PBEsol gives MgScTi [#156] a direction-averaged resistivity scaling figure of merit (ρ_0λ) of 21.71 10⁻¹⁶ Ω m², a ρλ figure of merit for basal-plane transport of 19.02 10⁻¹⁶ Ω m², a ρλ along the c-axis of 30.28 10⁻¹⁶ Ω m², a ν_H of 0.275, a polycrystalline longitudinal sound velocity of 5.788 km s⁻¹ and a transverse wave speed c_T in a polycrystalline solid of 3.222 km s⁻¹.
PBEsol predicts that Hf2AgIn [P4/mmm] has a direction-averaged resistivity scaling figure of merit (ρ_0λ) of 11.77 10⁻¹⁶ Ω m², a ρλ figure of merit for basal-plane transport of 9.790 10⁻¹⁶ Ω m², a ρλ along the c-axis of 19.79 10⁻¹⁶ Ω m², a ν_H of 0.316, a polycrystalline longitudinal sound velocity of 3.886 km s⁻¹ and a transverse wave speed c_T in a polycrystalline solid of 2.016 km s⁻¹.
PBEsol gives MgTaPt2 [#123] a direction-averaged resistivity scaling figure of merit (ρ_0λ) of 11.79 10⁻¹⁶ Ω m², a ρλ figure of merit for basal-plane transport of 12.19 10⁻¹⁶ Ω m², a ρλ along the c-axis of 11.07 10⁻¹⁶ Ω m², a ν_H of 0.271, a polycrystalline longitudinal sound velocity of 4.416 km s⁻¹ and a transverse wave speed c_T in a polycrystalline solid of 2.475 km s⁻¹.
PBEsol predicts that MgIrZn [#107] has a direction-averaged resistivity scaling figure of merit (ρ_0λ) of 14.23 10⁻¹⁶ Ω m², a ρλ figure of merit for basal-plane transport of 15.76 10⁻¹⁶ Ω m², a ρλ along the c-axis of 11.91 10⁻¹⁶ Ω m², a ν_H of 0.268, a polycrystalline longitudinal sound velocity of 4.374 km s⁻¹ and a transverse wave speed c_T in a polycrystalline solid of 2.463 km s⁻¹.
PBEsol predicts that HfPtZnCu [I-4m2] has a direction-averaged resistivity scaling figure of merit (ρ_0λ) of 13.76 10⁻¹⁶ Ω m², a ρλ figure of merit for basal-plane transport of 10.53 10⁻¹⁶ Ω m², a ρλ along the c-axis of 35.49 10⁻¹⁶ Ω m² and a ν_H of 0.438.
PBEsol predicts that Sc2SbSe [#160] has a direction-averaged resistivity scaling figure of merit (ρ_0λ) of 18.80 10⁻¹⁶ Ω m², a ρλ figure of merit for basal-plane transport of 14.74 10⁻¹⁶ Ω m², a ρλ along the c-axis of 41.83 10⁻¹⁶ Ω m², a ν_H of 0.273, a polycrystalline longitudinal sound velocity of 4.923 km s⁻¹ and a transverse wave speed c_T in a polycrystalline solid of 2.752 km s⁻¹.
PBEsol predicts that Rh2PdSn [#139] has a direction-averaged resistivity scaling figure of merit (ρ_0λ) of 7.928 10⁻¹⁶ Ω m², a ρλ figure of merit for basal-plane transport of 8.307 10⁻¹⁶ Ω m², a ρλ along the c-axis of 7.265 10⁻¹⁶ Ω m², a ν_H of 0.349, a polycrystalline longitudinal sound velocity of 5.113 km s⁻¹ and a transverse wave speed c_T in a polycrystalline solid of 2.460 km s⁻¹.
PBEsol gives HfCuGa2 [#123] a direction-averaged resistivity scaling figure of merit (ρ_0λ) of 13.91 10⁻¹⁶ Ω m², a ρλ figure of merit for basal-plane transport of 16.03 10⁻¹⁶ Ω m², a ρλ along the c-axis of 11.01 10⁻¹⁶ Ω m², a ν_H of 0.262, a polycrystalline longitudinal sound velocity of 4.696 km s⁻¹ and a transverse wave speed c_T in a polycrystalline solid of 2.666 km s⁻¹.